Computed values

manganese niobium sulfide (MnNb2S6) (C2/m, monoclinic) by r2SCAN+rVV10 => layer thickness between outermost nuclei 3.62 Å, layer spacing in the crystal 5.95 Å, shortest contact between layers 3.40 Å